First-principles data

| Crystal | Symmetry | Method | Maximum atomic magnetic moment μ$_{max}$ [μB] | Saturation magnetization [T] | Spin polarization ratio at the Fermi energy (absolute value) [%] |
|---|---|---|---|---|---|
| Ti$_2$Pb$_2$C | R-3m, rhombohedral | r2SCAN meta-GGA | 0.05 | 0.04 | 23 |